Calculated properties

compound  space group  functional  magnetic moment per atom [μB/atom]
Pt2ScSi2  C2/m, monoclinic  GGA-PBEsol  0.0